Computed values

We ran r²SCAN on MgSrSbF (101) (#129) and found that its surface energy σ is 0.6 J m⁻².

When NiCo<sub>3</sub>Ge<sub>4</sub> (#6) is calculated with r²SCAN, the site magnetic moment (max.) is 1.02 μ_B, the net magnetization is 0.11 T and the absolute spin polarisation at the Fermi level is 65 %.